With ωB97M-V/SMD//B3LYP-D4 with no outer waters, we obtain for the water-solvated [Ce(C2H4NO2)2(OH)(H2O)3] complex (dodecahedral, doublet, ligand bound by 2 amine N and 2 carboxyl O; ligand, in any protonation state: glycinate) a lowest Wiberg bond order from Ce to the ligand's carboxyl O of 0.40, a highest Wiberg bond order from Ce to the ligand's carboxyl O of 0.43, a lowest Wiberg bond order from Ce to the ligand's amine N of 0.30, a highest Wiberg bond order from Ce to the ligand's amine N of 0.31, a Wiberg bond order from Ce to hydroxide of 0.68 and a lowest Wiberg bond order from Ce to water of 0.20.
With r2SCAN meta-GGA, we obtain for a hydrogen–tin defect pair (H_i–Sn_Ga) in GaN (spin magnetic moments of 1 and 0 μB in charge states +1 and 0, respectively, metastable in charge state +1) (remark: one charge is never the lowest (negative U); such energies were too low in their lab check) a vertical emission energy if radiative (electron capture at charge +1) of 0.78 eV and a vertical photoionization energy (hole release from charge +1) of 1.58 eV.
Calculations on dissolved In in ZrB2 in P6/mmm (rich limits set by the pure elements or spontaneous vacancies, ignoring other compounds) with PBEsol on r²SCAN geometries (remark: the same calculation in r2SCAN missed its lab check; may not be converged with the cell's size; this route is in doubt) yield an equilibrium activation energy of diffusion by Zr vacancies, from its most stable site (Zr-rich) of 11.66 eV and an equilibrium activation energy of diffusion by Zr vacancies, from its most stable site (B-rich) of 7.68 eV.
With rev-vdW-DF2, we obtain for the reaction Cu(iPr-amd)* → Cu* + iPr-amd* on Al-terminated θ-CuAl2(001) precovered with 2.7 CH3CH(CH2)CH3 per nm² (1.83 nm² cell, iPr-amd: N,N'-diisopropylacetamidinate) (remark: this method missed its lab check on clean surfaces' barriers; the surface itself rearranges; counts from the reactant's rearranged layer; the search may have missed a lower arrangement of the layer) an energy of the transition state relative to the gas-phase reactant of -3.68 eV and an energy of the transition state less that on the clean surface, both relative to the gas of 0.01 eV.
With TASK, we obtain for interstitial O near the interface of amorphous HfO2 on amorphous Al2O3 (5.1 Å into the amorphous Al2O3 from interface 2, bonded to 2 O at charge +2, bonded to 3 Al at charge -2) (remark: one site in one model; includes a wider rearrangement of the stack; the defect moves or rebonds away from this site; not converged with the cell's size; the same calculation in HSE06 missed its lab check) an effective correlation energy U (charge -1) of -1.00 eV.
Calculations on the product complex of the gas-phase protolysis Sc(Me-amd)3 + HCl → Sc(Me-amd)2Cl + HMe-amd (singlet; HMe-amd: N,N'-dimethylacetamidine, Me-amd: N,N'-dimethylacetamidinate) with ωB97X-D3(BJ) yield a Sc-N distance (bond that the reaction breaks) of 2.27 Å, a Sc-N Mayer bond order (bond that the reaction breaks) of 0.37, a H-Cl distance (bond that the reaction breaks) of 2.18 Å, a H-Cl Mayer bond order (bond that the reaction breaks) of 0.15, a Sc-Cl distance (bond that the reaction forms) of 2.46 Å and a Sc-Cl Mayer bond order (bond that the reaction forms) of 0.79.
With r²SCAN with semicore states, we obtain for an In atom (bonded to 6 O at 2.16 to 2.41 Å) in amorphous In-Ga-Zn-O (In:Ga:Zn = 4:1:1) (pristine, quenched model 5) (remark: such values missed their lab check, which had only other elements; a learned potential made the glass) a quadrupole coupling C_Q of ¹¹⁵In of 289 MHz.
Calculations on an In atom (neighbours O at 2.04, 2.05, 2.09, 2.17 and 2.24 Å; nearest metal Ga at 3.06 Å; 2.64 Å from the defect) at interstitial H (charge +1; as a hydroxyl; nearest metals Ga at 2.4 Å, Zn at 2.5 Å, In at 2.6 Å, In at 3.1 Å and Zn at 3.1 Å) in amorphous InGaZnO4 quenched at 3 K/ps with r²SCAN ΔSCF (remark: not checked against measurements; a learned potential made the glass; without the cell's charged background, about 0.2 eV higher per unit of positive charge) yield a core-level In 3d binding-energy shift (relative to its element's mean in the defect-free film) of 0.00 eV.
Calculations on the reaction H2O2* → 2 OH* on Rh(111) precovered with 1.9 (MeCp) per nm² (surface cell area 1.57 nm²) with optB88-vdW//rev-vdW-DF2 (remark: not checked against measurements) yield a reaction energy (each species adsorbed separately) of -2.79 eV.
Calculations on an yttrium–fluorine defect pair (YZr–FO) in monoclinic ZrO2 (charge -1, spin 1/2, on the O site with 3 Zr at a mean 2.09 Å, about C1 symmetry, nucleus: Zr with 7 O at 2.05 to 2.30 Å, 3.31 Å from the atom with the most spin) with DD-PBE0 on HSE06 geometries (remark: hardly checked against measurements for such a metal; the orbital term is left out, and may be large; the isotropic part lacks core polarization) yield an axial ⁹¹Zr hyperfine coupling b (A∥ = a + 2b) of -1.91 MHz.
With HSE06 hybrid DFT, we obtain for a lanthanum–indium defect pair (LaHf–InHf) in baddeleyite-type HfO2 (charge -1, spin 1/2, about C1 symmetry, nucleus: Hf with 7 O at 2.03 to 2.31 Å, 2.16 Å from the atom with the most spin) (remark: this charge is never the stable one; the isotropic part lacks core polarization) an isotropic ¹⁷⁷Hf hyperfine coupling a of -2.26 MHz and an axial ¹⁷⁷Hf hyperfine coupling b (A∥ = a + 2b) of 1.83 MHz.
Calculations on Mg on Si's site next to N on O's site in alpha-quartz SiO2 in P3221 (in its lowest form at each charge) with HSE06 hybrid DFT (remark: the supercell may bias an open shell's anisotropy; not checked against measurements) yield a change in formation energy at a hydrostatic volume change of -1.5% (charge 0) of -52 meV, a change in formation energy at a hydrostatic volume change of +1.5% (charge 0) of 63 meV, a change in formation energy at -2% biaxial strain in the (001) plane (charge 0) of -257 meV, a change in formation energy at -1% strain under uniaxial stress along [100] in the most favourable orientation (charge 0) of -197 meV and a change in formation energy at +1% strain under uniaxial stress along [100] in the most favourable orientation (charge 0) of -79 meV.
Calculations on a silicon–magnesium defect pair (SiN–MgSi) in β-Si3N4 (N site surrounded by 3 Si atoms averaging 1.73 Å away, m_tot(q = +1) = 0 μB, m_tot(q = 0) = 1 μB) with HISS yield a mass-weighted displacement ΔQ between the charge states (+1/0) of 2.21 amu^½ Å and a largest displacement of an atom between the charge states (+1/0) of 0.27 Å.
Calculations on an O vacancy near the interface of SiO2 on the polar faces of 4H-SiC (2.6 Å into the amorphous SiO2 from interface 2, the C face, (000-1), of 4H-SiC against SiO2, total charge 0, reaction: Si-Si + H2 → Si-H + H-Si) with r²SCAN+rVV10 (remark: one path at one site in one model; not checked against measurements) yield a forward barrier of 2.03 eV, a reverse barrier of 3.28 eV and a reaction energy (final less initial state) of -1.25 eV.
Calculations on an O atom (bonded to 2 Hf at 1.90 to 1.94 Å with an angle of 142°; 0.8 Å from the defect's centre; 2.4 Å into the amorphous HfO2 from the interface at the Ga face (0001) of GaN) at an O vacancy (charge 0; 2.5 Å into the amorphous HfO2 from the interface at the Ga face (0001) of GaN) in a stack of HfO2/GaN(0001) stack with HSE06 ΔSCF (remark: atoms' shifts narrowly missed their lab check; one small model of the interface; atoms move off their sites) yield a core-level O 1s binding-energy shift (relative to the same atom without the defect) of -1.02 eV.
Calculations on an O atom (bonded to 1 In and 3 Zn; 2.85 Å from the defect) at an O vacancy holding two H (charge 0; as two H on metals; the missing O was bonded to 2 In and 2 Zn; nearest metals Zn at 2.1 Å, Zn at 2.1 Å, In at 2.2 Å, In at 2.8 Å and Zn at 3.2 Å) in amorphous indium zinc oxide with an atomic In:Zn ratio of 1:5 with LAK on r²SCAN geometries (remark: such values missed their lab check; a learned potential made the glass) yield a quadrupole coupling C_Q of ¹⁷O of -1.98 MHz.
Calculations on vacancy-mediated copper diffusion in Mo3Al in Pm-3n (replacing molybdenum, with a molybdenum-site vacancy as its partner) with optB86b-vdW on r²SCAN geometries (remark: not checked against measurements) yield a solute-vacancy binding energy (positive if they attract) of 0.75 eV.
With r²SCAN on HSE06 geometries, we obtain for a fluorine interstitial neighboring a substitutional vanadium impurity at the silicon site in 4H-SiC (4H polytype, charge +1, spin 1/2, on the quasi-cubic site of Si, about C1 symmetry, nucleus: C with 3 Si at 1.85 to 1.87 Å and 1 V at 1.96 Å, 1.96 Å from the atom with the most spin) (remark: in a test radical the isotropic part was over 25% off the all-electron value) an isotropic ¹³C hyperfine coupling a of -11.8 MHz and an axial ¹³C hyperfine coupling b (A∥ = a + 2b) of 2.04 MHz.
With r2SCAN meta-GGA, we obtain for an N vacancy with added Cl near the interface of SiO2 on GaN(1-100) (0.5 Å into the GaN from interface 1) (remark: one site in one model; includes a wider rearrangement of the stack; its depth differs with its charge; not checked against measurements) a binding energy (positive if bound) relative to a free Cl atom (charge +1 before and after) of 1.66 eV.
Calculations on AlSb (F-43m) with Si on 3.12% of the Sb sites (5.4×10²⁰ cm⁻³) (periodic array of neutral dopants, at the undoped r2SCAN+rVV10 lattice, no spin-orbit coupling) with r2SCAN meta-GGA (remark: not checked against measurements) yield a dopant scattering potential for holes (rms matrix element times cell volume, between states 0.51 Å⁻¹ apart and 0.21 eV from the band edge) of 30 eV Å³.
With r²SCAN+rVV10//rev-vdW-DF2, we obtain for CH3 loss from SiH(CH3)3* to give SiH(CH3)2* and CH3* on Ru(0001) with a pre-existing adlayer of 5.9 CH3 per nm² (surface cell area 1.02 nm²) (remark: the same calculation in rev-vdW-DF2 missed its lab check on clean surfaces' barriers; only an estimate, as no saddle converged; the clean surface's value is doubtful) an energy of the transition state less that on the clean surface, both relative to the gas of -0.02 eV.
With HSE06 hybrid DFT, we obtain for a substitutional antimony impurity at the selenium site (SbSe) in ordered Mg0.125Zn0.875Se in F-43m (ordered alloy, 16e site, 4 Zn neighbours at a mean 2.47 Å, pure elements as reservoirs) (remark: not checked against measurements) a formation energy with Fermi level in mid gap of 2.75 eV, a most stable charge with Fermi level in mid gap of -1 e, a formation energy with Fermi level at valence band top (charge +2) of 2.33 eV, a formation energy with Fermi level at valence band top (charge +1) of 2.49 eV, a formation energy with Fermi level at valence band top (charge 0) of 2.89 eV and a formation energy with Fermi level at valence band top (charge -1) of 4.00 eV.
With PBEsol on HSE06 geometries, we obtain for F on O's site next to Ti on Hf's site in HfSiO4 in I41/amd (charge -1, spin 1, about Cs symmetry, nucleus: Ti with 7 O at 2.11 to 2.36 Å, part of the defect and with the most spin) (remark: transition-metal guests' couplings missed their lab check; much of the isotropic part may be the PAW potential's error; the orbital term is left out, and may be large) an isotropic ⁴⁷Ti hyperfine coupling a of 31.9 MHz.
With r²SCAN ΔSCF on r²SCAN+rVV10 geometries, we obtain for a surface Si atom (bonded to 2 Si, and to O and Cl of the adsorbate; 0.6 Å above the adsorbate-free surface's top heavy atom) beside intact adsorbed MoOCl4 on H-covered Si(100)-p(2×1) with all dimers doubly occupied (one H per dimer Si) (adsorption density 0.85 nm⁻²) (remark: its lab check passed, but had no case like this; partly dissociated, with a bond stretched by over 18%; at best metastable, as a reacted form is lower; a bond of the surface opens) a core-level Si 2p3/2 binding energy (from the vacuum level of the adsorbate-free surface, calibrated to one measured line) of 105.77 eV, a core-level Si 2p3/2 binding-energy shift (relative to the substrate's own line) of 1.92 eV, an initial-state part of the Si 2p3/2 shift (relative to the substrate's own line) of 1.46 eV and a final-state (screening) part of the Si 2p3/2 shift (relative to the substrate's own line) of 0.46 eV.